Calculated properties

compound  symmetry  theory  remark  E_form [eV per atom]
Mn2AlGa  P4/mmm  HSE06  doubtful  -0.12
manganese selenide Mn3Se4  Fd-3m  LDA  doubtful: it includes the strain energy of another functional's geometry  -0.16
nickel germanide Ni7Ge  P-6m2  SevenNet-l3i5 (machine-learned potential)  -  -0.13
Sr2Pd3AuBi4  P-4m2  PBEsol  -  -0.56